DFT results

rev-vdW-DF2 gives H₂O(ads) on CH₃-precovered Ru(0001) with a CH₃ areal density of 6.9 × 10^14 cm⁻² (surface cell area 1.02 nm²) a shortest adsorbate-to-substrate O–Ru bond distance of 2.35 Å and an O–H bond length in the adsorbate of 0.98 Å.